DFT results

| formula | space group | case | method | remark | result | expt. |
|---|---|---|---|---|---|---|
| LiAsI4 | C2/m | - | PBE+D3(BJ) | - | crystal density 5.054 g/cm³; average nearest-neighbor distance ⟨d<sub>NN</sub>⟩ 2.876 Å; length of lattice vector a 13.54 Å; b-axis length 4.069 Å; lattice parameter c 7.114 Å; lattice parameter β (conventional cell) 98.86 deg | - |
| cubic perovskite lanthanum aluminium oxide | - | uniaxial [111] strain of -1.5% | SevenNet-l3i5 (machine-learned potential) | - | strain energy 2.711 meV/atom; uniaxial tensile stress (negative in compression) -5.254 GPa | - |
| SrAgAs | P63/mmc | +1.2% uniaxial strain along [1-100] | MACE-MPA-0 (machine-learned potential) | - | lowest optical-branch frequency at the BZ center (negative for an imaginary mode) 56.33 1/cm | - |
| cubic PbTiO3 | Pm-3m | - | PBE | - | bulk elastic modulus 172 GPa | PbTiO3 (tetragonal perovskite, P4mm): bulk modulus = 88 GPa (single crystal, Brillouin light scattering) |
| zinc metasilicate | C2/m, no. 12 | +3% strain along [010], no Poisson relaxation | PBE | - | calculated minimum direct band gap 2.599 eV | - |
| ordered Sc<sub>0.5</sub>In<sub>0.5</sub>N | C2/m, no. 12 | - | PBEsol | - | average volume per atom 11.9 Å3/atom | - |
| GeSiTiZr | Pm, no. 6 | +1.5% biaxial strain parallel to (001) | PET-OMAD-S (machine-learned potential) | - | strain energy 5.302 meV/atom; half-trace of the in-plane stress tensor (compression negative) 3.321 GPa | - |
| K<sub>2</sub>NbO<sub>6</sub>Ta | P4mm, no. 99 | uniaxial [100] strain of -0.75% | PET-MAD-S 1.6 (machine-learned potential) | - | average volume per atom 12.9 Å3/atom | - |
| AlN | P63mc | on the lattice of NbN | PBEsol | - | average nearest-neighbor distance ⟨d<sub>NN</sub>⟩ 1.903 Å; mean distance between the aluminum site and the 4 closest atoms 2.037 Å | - |
| Ba3Mn4Si16 | I4/mmm | - | PBE | - | calculated lowest unoccupied minus highest occupied band energy on the Brillouin-zone sampling grid (can exceed the band gap, 0 if smaller than 0.1 eV) 0.00 eV | - |
| ZrTi5N4O6 | Cm | - | PBEsol | doubtful: it includes the strain energy of another functional's geometry | ΔE<sub>f</sub> -2.47 eV atom⁻¹ | - |
| HgPd<sub>5</sub> | P3m1, no. 156 | +1% biaxial strain parallel to (11-20) | PBE | - | strain perpendicular to the (11-20) plane -1.257 % | - |
| zinc-blende magnesium selenide | F-43m, no. 216 | - | PBE | - | ΔE<sub>f</sub> -1.25 eV atom⁻¹ | MgSe (phase not stated): formation enthalpy = -65.2 kcal/mol (298 K) |
| AlGa<sub>3</sub>In<sub>2</sub>N<sub>6</sub> | P31m, no. 157 | - | r2SCAN | - | hole effective mass (harmonic mean over directions) 0.435 mₑ | - |
| cadmium monosulfide | P6<sub>3</sub>mc, no. 186 | in the CdSe lattice | LDA | - | calculated minimum direct band gap 0.632 eV | unstrained CdS (P63mc): band gap = 2.4 eV (295 K) |
| C15 Ru<sub>2</sub>Th | - | +1% biaxial strain parallel to (001) | CHGNet 0.3.0 (machine-learned potential) | - | lowest optical-branch frequency at the BZ center (negative for an imaginary mode) -82.08 1/cm | - |
| copper aluminium ditelluride | - | isolated sheet, in-plane uniaxial ε = +6%, ⊥ shortest lattice translation | HSEsol | - | electron affinity (EA) 3.78 eV | - |
| MoSe<sub>4</sub>V | P-6m2, no. 187 | - | rev-vdW-DF2 | - | net spin moment 0.14 μB per atom | - |
| CuSn<sub>3</sub>Zr<sub>5</sub> | P6<sub>3</sub>/mcm, no. 193 | uniaxial [11-20] strain of -3% | LAK | - | average volume per atom 21.8 Å3/atom | - |
| AlGaInO<sub>6</sub>Sc | Cm, no. 8 | +1.6% strain along [010], no Poisson relaxation | PBE | - | calculated minimum direct band gap 2.900 eV | - |
| LaNb<sub>2</sub>O<sub>8</sub>Y | P2, no. 3 | -0.75% biaxial strain parallel to (100) | r2SCAN | - | strain perpendicular to the (100) plane 0.577 % | - |
| Mo3ReS6Se2 | P-6m2 | +1.5% uniaxial strain along [1-100] | PBE+D3(BJ) | - | net spin moment 0.04 μB per atom | - |
| LiZnAlF6 | P312 | - | r2SCAN+D3(BJ) | doubtful: it includes the strain energy of another functional's geometry | ΔE<sub>f</sub> -3.27 eV atom⁻¹ | - |
| Cu<sub>2</sub>P<sub>2</sub>Si | Pmmm, no. 47 | under an applied pressure of 5 GPa | r2SCAN+rVV10 | doubtful | near-Fermi-level density of states (DOS, window half-width ≈ 0.2 eV) 0.349 states/eV per atom | - |
| RuCoPt2Si8 | P2/m | - | revPBE | - | near-Fermi-level density of states (DOS, window half-width ≈ 0.4 eV) 0.271 states/eV per atom | - |
| ordered Ti<sub>0.75</sub>Zr<sub>0.25</sub>O<sub>2</sub> | Pm, no. 6 | in the Ti<sub>3</sub>GeO<sub>8</sub> lattice | HSE06 | - | calculated band gap 4.81 eV | - |
| BiS<sub>3</sub>Sb<sub>3</sub>Te<sub>3</sub> | R3m, no. 160 | - | PET-OMat-S+D3(BJ) (machine-learned potential) | - | average volume per atom 28.2 Å3/atom | - |
| CdPbSSe | R3m, no. 160 | - | PET-MAD-S 1.6 (machine-learned potential) | - | lowest optical-branch frequency at the BZ center (negative for an imaginary mode) 57.30 1/cm | - |
| europous carbonate | R3m, no. 160 | in the BaCO<sub>3</sub> lattice | PBE | - | lowest optical-branch frequency at the BZ center (negative for an imaginary mode) -121.2 1/cm | - |
| LiCaAgAl | F-43m | at 5 GPa | PBE | - | lowest optical-branch frequency at the BZ center (negative for an imaginary mode) 138.5 1/cm | - |
| Ga2NI | P3m1 | - | rVV10 | - | crystal density 5.162 g/cm³; average nearest-neighbor distance ⟨d<sub>NN</sub>⟩ 2.535 Å; length of lattice vector a 3.320 Å; lattice parameter c 37.79 Å; mean distance between the nitrogen site and the 3 closest atoms 1.919 Å | - |
| BiGaIn<sub>2</sub>Se<sub>6</sub> | R3, no. 146 | +5.4% [11-20]/[0001] shear strain | PBEsol | doubtful | hole effective mass (harmonic mean over directions) 0.576 mₑ | - |